Calculated properties

Compound & Case & Theory & Remark & Result \\
\hline
InGaZnO4 (amorphous, low density, 5.53 g/cm³) & O atom (bonded to 1 In, 1 Ga and 2 Zn at 1.90 to 2.22 Å), defect-free, quenched sample 4 & r2SCAN & such values missed their lab check; a learned potential made the glass & ¹⁷O quadrupole coupling C_Q (eQV_zz/h) 3.07 MHz; electric-field-gradient (EFG) asymmetry η 0.53 \\
In-Ga-Zn oxide (amorphous, 5:1:6 metal atomic ratio) & O atom (bonded to 3 In and 1 Zn at 1.99 to 2.31 Å), defect-free, quenched sample 2 & r²SCAN with semicore states & such values missed their lab check; a learned potential made the glass & ¹⁷O quadrupole coupling C_Q (eQV_zz/h) -2.40 MHz \\